SOGGA gives AgAu3Hg4Se3S [P1] a calculated band gap Eg of 0.29 eV.